Computed values

According to r2SCAN, monoclinic Nb2O15P4(001) [P2_1] (O-terminated, with 2 O beneath) has an outer atoms move out from slab middle (O) of 0.20 Å. At the r2SCAN level, the (100) surface of CoRh2Se4 [C2/m] (ending in 2 Se over Rh and, on the other side, ending in Co over 2 Se) shows a mean surface energy of 0.70 J/m² and a mean tensile surface stress averaged over directions of 1.4 N/m. At the r2SCAN+rVV10 with HSE06 band edges level, As on Te's site in Al2Te5 [C2/m] (site 4i at 0.41 0 0.12, in the growth that favours it most) shows a formation energy with Fermi level at valence band top (charge 0) of 1.09 eV and a formation energy with Fermi level at valence band top (charge -1) of 1.14 eV. At the r2SCAN with HSE06 band edges level, arsenic incorporated on the sulfur sublattice (As_S) in cubic N12P6SZn4 [I-43m] (in equilibrium with the phases into which the crystal would decompose) shows a formation energy with Fermi level in mid gap of 0.18 eV.